First-principles data

B2 KCl [Pm-3m]
functional: GW (G₀W₀@PBE)
calculated band gap: 7.62 eV
expt.: KCl (Fm-3m): band gap = 8.68 eV (from Wannier series limit, n=1 and 2 lines, optical exciton series)